formula & system & theory & remark & A$_{iso}$(¹¹⁵In) [MHz] & ¹¹⁵In A-tensor principal value (smallest by absolute value) [MHz] & principal value of A(¹¹⁵In) with the second-largest magnitude [MHz] & principal value of A(¹¹⁵In) with the largest magnitude [MHz] \\
\hline
low-density a-InGaZnO$_{4}$ (ρ = 5.53 g/cm³) & In atom (neighbours O at 2.09, 2.10, 2.23 and 2.31 Å; nearest metal In at 3.10 Å; 1.72 Å from the defect) with the most spin in its sphere at an O vacancy holding one H (charge 0; as H on metal; the missing O was bonded to 2 In and 1 Ga; nearest metals In at 1.7 Å, In at 2.1 Å, Ga at 2.9 Å, Zn at 3.0 Å and Ga at 3.1 Å) & DFT (r2SCAN) & not checked against measurements; a learned potential made the glass; it may ionize in a larger cell; this method's Ga and In couplings were 30 to 70% too small in two measured radicals; the isotropic part lacks core polarization; this form is never the stable one in HSE06 & 4449 & 4356 & 4360 & 4631 \\